PBEsol+DMFT predicts that rhombohedral PdCdF$_6$ in R$\bar{3}$ has a calculated band gap E$_g$ of 3.0 eV.

DFT (r2SCAN) gives tetragonal Pd$_5$InGe in P4/mmm a calculated band gap E$_g$ of 0.0 eV.

rev-vdW-DF2 predicts that orthorhombic In$_2$CuAu in Amm2 has a calculated band gap E$_g$ of 0.0 eV.

hybrid DFT (HSE06) gives orthorhombic Ti$_2$WAl$_3$ in Cmmm a calculated band gap E$_g$ of 0.0 eV.

GW (G₀W₀@HSE06) gives Zn2SnSeS3 in Cm a calculated band gap E$_g$ of 3.2 eV.

hybrid DFT (HSE06) gives L12 Pt$_3$Cd (lattice parameters set to Pt$_3$In values) a calculated band gap E$_g$ of 0.0 eV.

TPSS predicts that rhombohedral AlB$_3$As$_4$ in R3m (remark: doubtful: the gap is so narrow that the bands may be crossed or inverted) has a calculated band gap E$_g$ of 0.1 eV.

GAM gives monoclinic IrSiTe in P2$_1$/c a calculated band gap E$_g$ of 1.0 eV.

DD-r2SCANH gives monoclinic ordered Ga$_{0.25}$Sc$_{0.25}$In$_{0.5}$N in C2/m a calculated band gap E$_g$ of 2.1 eV.

HSE12s gives tetragonal Cs$_2$RhClBr$_5$ in I4mm (remark: doubtful) a calculated band gap E$_g$ of 0.9 eV.

DFT (r2SCAN) predicts that SrMgAu2 in P4/mmm has a calculated band gap E$_g$ of 0.0 eV.

hybrid DFT (HSE06) predicts that cubic Rb$_2$NaCaF$_6$ in Fm$\bar{3}$m (6 GPa) (remark: doubtful: a missing or small moment may come from starting with too little spin, or none) has a calculated band gap E$_g$ of 0.0 eV.